Simulation summary

| formula | method | distance to the nearest Ru atom (at its lowest site) [Å] | height above the clean surface's outermost atom (at its lowest site) [Å] | Bader charge (at its lowest site) [e] | magnitude of its Hirshfeld spin moment (at its lowest site) [μB] | energy in the hcp hollow less that in the fcc hollow [eV] |
|---|---|---|---|---|---|---|
| a single Al adatom on Ru(0001) under 3% of biaxial compression | r²SCAN+rVV10 | 2.46 | 1.91 | 1.18 | 0.00 | -0.083 |